Calculated properties

| Compound | Functional | Remark | Bond dissociation energy at 0 K [eV] |
|---|---|---|---|
| Ru(CO)₃(PF₃) + CO dissociation channel of the isolated Ru(CO)₄(PF₃) molecule | PBE0-D3(BJ)//ωB97X-D3(BJ) | not checked against measurements | 1.57 |
| the gas-phase dissociation MoOBr3 → MoOBr2 + Br | CCSD(T)//ωB97X-D3(BJ) | not checked against measurements; some of this molecule's thresholds have a large triples correction | 2.72 |
| the gas-phase dissociation SnCl(OH) → Sn(OH) + Cl | B2GP-PLYP-D3(BJ)//ωB97X-D3(BJ) | not checked against measurements | 4.13 |
| gas-phase dissociation BH3(PMe3) → BH2(PMe3) + H | ωB97M-V//ωB97X-D3(BJ) | not checked against measurements | 3.98 |
| cleavage of the TiF₂Cl–F bond in gas-phase TiF₃Cl | r2SCAN-D4//ωB97X-D3(BJ) | not checked against measurements | 5.91 |
| the gas-phase dissociation GeBr3I → GeBr3 + I | CCSD(T)//ωB97X-D3(BJ) | not checked against measurements | 2.41 |
| gas-phase dissociation GeMe(OH)3 → GeMe(OH)2 + OH | B2GP-PLYP-D3(BJ)//ωB97X-D3(BJ) | not checked against measurements | 4.56 |
| cleavage of the NF₂–Cl bond in gas-phase NF₂Cl | ωB97M-V//ωB97X-D3(BJ) | not checked against measurements | 1.50 |
| NiCl₂ + AsH₃ dissociation channel of the isolated NiCl₂(AsH₃) molecule | PBE0-D3(BJ)//ωB97X-D3(BJ) | not checked against measurements | 0.69 |
| cleavage of the HCO–H bond in gas-phase HCHO | B2GP-PLYP-D3(BJ)//ωB97X-D3(BJ) | not checked against measurements | 3.62 |
| the gas-phase dissociation Mn(O2CH) → Mn + O2CH | r2SCAN-D4//ωB97X-D3(BJ) | not checked against measurements | 4.03 |
| cleavage of the TeCl₂–O bond in gas-phase TeOCl₂ | ωB97M-V//ωB97X-D3(BJ) | not checked against measurements | 3.54 |